{"formula": "LiCa2AgBr6", "sg": "R3", "case": "+4.5% strain applied along the [1-100] axis", "xc": "HSE", "lowest zone-center optical phonon frequency (negative if imaginary) [cm⁻¹]": 30.15}
{"formula": "GeSn4C", "sg": "Cm", "case": "at 4.5 GPa", "xc": "HSE", "DOS near E_F (about ±0.2 eV) [states/eV per atom]": 0.093}
{"formula": "Cu2Ga4As2SeS3", "sg": "C2", "xc": "HSE", "remark": "doubtful: it includes the strain energy of another functional's geometry", "mixing energy relative to CuGa2AsSe2 and CuGa2AsS2 in the I-4m2 structure [meV atom⁻¹]": 1.024}
{"formula": "Na2Ga2SeTe3", "sg": "C2", "xc": "DFT-LDA", "enthalpy of formation [eV/atom]": -0.61}
{"formula": "FeIrSi2", "sg": "P4/mmm", "xc": "r2SCAN+SOC", "DOS near E_F (about ±0.2 eV) [states/eV per atom]": 0.409}
{"formula": "AgInI4", "sg": "I-4", "case": "at 3 GPa", "xc": "GGA-PBEsol", "lowest zone-center optical phonon frequency (negative if imaginary) [cm⁻¹]": 37.55}
{"formula": "Ti2CuAl3", "sg": "R-3m", "xc": "EAM (force field)", "remark": "doubtful: it relaxed to a cell whose proportions differ from the given one's by over 8%", "elastic stiffness coefficient c44 [GPa]": 25.97, "Hill-averaged Poisson ratio": 0.337, "polycrystalline longitudinal sound velocity [km/s]": 4.952, "v_t (polycrystal) [km/s]": 2.456, "Debye temperature (elastic) [K]": 324.6}
{"formula": "cubic perovskite SrSiO3", "xc": "SG4", "lowest zone-center optical phonon frequency (negative if imaginary) [cm⁻¹]": 246.3, "average high-frequency dielectric constant": 3.988, "static refractive index n(0) averaged over directions": 1.997, "optical birefringence (extraordinary minus ordinary)": 0.000, "measured": "SrSiO3 (monoclinic): refractive index 1.637 (at 589 nm, larger of two listed indices)"}
{"formula": "InAlPAs", "sg": "Pmm2", "case": "+0.75% strain applied along the [001] axis", "xc": "GW (G0W0@HSE06)", "calculated energy gap [eV]": 1.88}
{"formula": "PNO", "sg": "Cc", "case": "+2% equibiaxial strain in (001)", "xc": "DSH", "calculated direct gap E_g,dir [eV]": 8.965}
{"formula": "PtAl4Sn", "sg": "P4/mmm", "xc": "optB88-vdW", "average volume per atom [Å³/atom]": 20.5}
{"formula": "TaF4", "sg": "I4/mmm", "xc": "rSCAN", "DOS near E_F (about ±0.4 eV) [states/eV per atom]": 0.420}
{"formula": "BaAu2O2", "sg": "I41/amd", "xc": "GGA-PBEsol", "lowest zone-center optical phonon frequency (negative if imaginary) [cm⁻¹]": 26.09}
{"formula": "Ga2AlP2Sb", "sg": "I-4m2", "xc": "PET-OMat-S (machine-learned potential)", "lowest zone-center optical phonon frequency (negative if imaginary) [cm⁻¹]": 65.93, "mean κ_lat (T = 300 K) [W/mK]": 16.54, "lattice thermal conductivity perpendicular to the c axis at 300 K [W/mK]": 19.24, "κ_l,avg (300 K, no isotope scattering) [W/mK]": 16.79}
{"formula": "Pt3Al", "sg": "Fm-3m", "case": "fixed Cu3Al cell", "xc": "r²SCAN", "DOS near E_F (about ±0.2 eV) [states/eV per atom]": 0.434, "mean carrier speed at the Fermi energy [10⁵ m/s]": 5.107}
{"formula": "Ca2Ir2ZnSi", "sg": "P4mm", "xc": "PET-MAD-S 1.6 (machine-learned potential)", "average volume per atom [Å³/atom]": 20.9}
{"formula": "Cs6AgAuO2", "sg": "P-6m2", "xc": "r2SCAN+D4", "average volume per atom [Å³/atom]": 38.3}
{"formula": "SrLaPS", "sg": "R3m", "xc": "TM", "electron band mass [m_e]": 0.36}
{"formula": "FeSe", "sg": "P63/mmc", "xc": "GGA-PBEsol", "net magnetization [μB/atom]": 0.83}
{"formula": "TaNb4Mo", "sg": "Cmmm", "case": "+2% uniaxial strain along [100]", "xc": "GGA-PBEsol", "remark": "without LO-TO splitting", "top zone-centre optical mode [cm⁻¹]": 231}
{"formula": "PInO3", "sg": "Cmc21", "xc": "GGA-PBEsol", "average volume per atom [Å³/atom]": 13.4}
{"formula": "La2MnFeO6", "sg": "R-3", "xc": "optB86b-vdW", "net magnetization [μB/atom]": 0.70}
{"formula": "In2PtAg", "sg": "P4/mmm", "xc": "DFT-LDA", "remark": "doubtful", "mean carrier speed at the Fermi energy [10⁵ m/s]": 10.21}
{"formula": "Ba2Ir2CoRhB4", "sg": "C222", "xc": "HSEsol", "polycrystalline longitudinal sound velocity [km/s]": 4.781, "v_t (polycrystal) [km/s]": 2.776, "Debye temperature (elastic) [K]": 359.5}
{"formula": "Ga3AlPAs3", "sg": "Pmm2", "case": "+1% equibiaxial strain in (001)", "xc": "revM06", "calculated direct gap E_g,dir [eV]": 3.175}
{"formula": "Na2PbCdCl6", "sg": "R3", "case": "+1.5% strain applied along the [1-100] axis", "xc": "GGA-PBEsol", "remark": "without LO-TO splitting", "top zone-centre optical mode [cm⁻¹]": 245}
{"formula": "VRuAgAu", "sg": "Pmmm", "xc": "GGA-PBEsol", "net magnetization [μB/atom]": 0.26}
{"formula": "SrIn2Se4", "sg": "I422", "xc": "optB88-vdW", "elastic stiffness coefficient c13 [GPa]": 16.22, "elastic stiffness coefficient c33 [GPa]": 83.18, "elastic stiffness coefficient c44 [GPa]": 15.94, "Hill-averaged Poisson ratio": 0.268, "polycrystalline longitudinal sound velocity [km/s]": 3.244, "v_t (polycrystal) [km/s]": 1.826}
{"formula": "MgZnO2", "sg": "P3m1", "case": "-2% equibiaxial strain in (0001)", "xc": "DFT-LDA", "average volume per atom [Å³/atom]": 11.3}
{"formula": "Zr2TaSi2", "sg": "P4/mbm", "xc": "mBEEF", "enthalpy of formation [eV/atom]": -0.81}
{"formula": "FePdRhGe", "sg": "F-43m", "xc": "DFT-LDA", "remark": "doubtful: it includes the strain energy of another functional's geometry", "enthalpy of formation [eV/atom]": -0.15}
{"formula": "TiNb2Si2C5", "sg": "P3m1", "xc": "r²SCAN", "unit-cell parameter a [Å]": 3.240, "cell parameter along the c axis [Å]": 13.64, "theoretical density [g/cm³]": 4.684, "average nearest-neighbour interatomic distance [Å]": 1.977}